According to HSE06 hybrid DFT, ZrHfGaC (P3m1) has an E_form of -0.9 eV/atom.